Calculated properties

At the r2SCAN shifted to the HSE06 gap level, Ba(IO$_{3}$)$_{2}$·H$_{2}$O (C2/c, no. 15) shows an onset of direct absorption at 1 per μm of 5.27 eV, a theoretical onset above band gap of 0.05 eV, an onset of direct absorption at 10 per μm of 5.35 eV, a direct absorption at 589 nm of 0.00 per μm and an efficiency of an ideal solar cell 0.5 μm thick by direct absorption of 0.0 %.
According to r2SCAN+rVV10 shifted to the HSE06 gap, CrCsP$_{2}$Se$_{2}$S$_{5}$ (C2, no. 5) has an onset of direct absorption at 1 per μm of 2.89 eV, a theoretical onset above band gap of 0.08 eV, an onset of direct absorption at 10 per μm of 3.32 eV, a direct absorption at 589 nm of 0.00 per μm and an efficiency of an ideal solar cell 0.5 μm thick by direct absorption of 5.7 %.
At the r2SCAN+rVV10 shifted to the HSE06 gap level, C$_{13}$H$_{17}$NO$_{4}$ (P-1, no. 2) shows an onset of direct absorption at 1 per μm of 5.40 eV, a theoretical onset above band gap of 0.07 eV, an onset of direct absorption at 10 per μm of 5.42 eV, a direct absorption at 589 nm of 0.00 per μm and an efficiency of an ideal solar cell 0.5 μm thick by direct absorption of 0.0 %.
At the r2SCAN shifted to the HSE06 gap with spin–orbit coupling level, Fr$_{3}$ICl$_{2}$ (P-3m1, no. 164) shows an onset of direct absorption at 1 per μm of 4.46 eV, a theoretical onset above band gap of 0.22 eV, an onset of direct absorption at 10 per μm of 5.64 eV, a direct absorption at 589 nm of 0.00 per μm and an efficiency of an ideal solar cell 0.5 μm thick by direct absorption of 0.0 %.
At the r2SCAN shifted to the HSE06 gap level, Ga$_{3}$LiFr$_{2}$F$_{12}$ (R-3m, no. 166) shows an onset of direct absorption at 1 per μm of 8.04 eV, a theoretical onset above band gap of 0.15 eV, an onset of direct absorption at 10 per μm of 8.92 eV, a direct absorption at 589 nm of 0.00 per μm and an efficiency of an ideal solar cell 0.5 μm thick by direct absorption of 0.0 %.
According to r2SCAN+rVV10 shifted to the HSE06 gap, ClO$_{2}$GeF$_{5}$ (C222$_{1}$, no. 20) has an onset of direct absorption at 1 per μm of 3.99 eV, a theoretical onset above band gap of 0.05 eV, an onset of direct absorption at 10 per μm of 4.08 eV, a direct absorption at 589 nm of 0.00 per μm and an efficiency of an ideal solar cell 0.5 μm thick by direct absorption of 0.0 %.
According to r2SCAN+U shifted to the HSE06 gap, RaSrMn2O6 (P63/mmc) has an onset of direct absorption at 1 per μm of 3.59 eV, a theoretical onset above band gap of 0.11 eV, an onset of direct absorption at 10 per μm of 3.83 eV, a direct absorption at 589 nm of 0.00 per μm and an efficiency of an ideal solar cell 0.5 μm thick by direct absorption of 1.0 %.
According to r2SCAN+rVV10 shifted to the HSE06 gap, C$_{3}$H$_{10}$ClN$_{3}$S (P-1, no. 2) has an onset of direct absorption at 1 per μm of 5.96 eV, a theoretical onset above band gap of 0.08 eV, an onset of direct absorption at 10 per μm of 6.05 eV, a direct absorption at 589 nm of 0.00 per μm and an efficiency of an ideal solar cell 0.5 μm thick by direct absorption of 0.0 %.